SnB₂O₃F₂ (space group P31m), aluminum incorporated on the tin sublattice (Al_Sn), 1 in 8 by MACE-MPA-0 (machine-learned potential) (remark: doubtful: it includes the strain energy of another functional's geometry) -> substitution energy -0.7 eV
CuPd₇As₂ (space group I4/mmm), silicon incorporated on the arsenic sublattice (Si_As), 1 in 6 by r2SCAN+SOC (remark: doubtful: it includes the strain energy of another functional's geometry) -> substitution energy -0.9 eV